Ir2SnSr2 (space group Immm, orthorhombic) | r²SCAN+rVV10 | magnetic moment per atom 0.0 μB per atom
benitoite-type barium zirconium trisilicate | r²SCAN, for one domain at 0 K | magnitude of the longitudinal piezoelectric coefficient d33 along c 0.0 pC/N
MgMnTe2 (space group P-4m2, tetragonal) | Boltzmann equation in r²SCAN | relative coherence contribution to the lattice thermal conductivity at room temperature (BTE, r2SCAN) 0.40 % | average frequency-normalised phonon linewidth at room temperature (Boltzmann transport, r2SCAN) 0.99 %
orthorhombic La2O5Ti | r2SCAN | κL along a at room temperature (BTE, r2SCAN) 2.06 W/(m·K) | lattice thermal conductivity along the b axis at room temperature (BTE, r2SCAN) 4.37 W/(m·K) | κL along c at room temperature (r2SCAN-BTE) 1.96 W/(m·K) | MFP below which phonons contribute 50% of κ_lat at room temperature (r²SCAN, BTE) 15.1 nm | Tr(κL)/3 of the isotopically pure material at room temperature (BTE, r2SCAN functional) 2.80 W/(m·K) | Γ_4ph/Γ_total of heat-carrying phonons at room temperature (r2SCAN, BTE) 13.6 %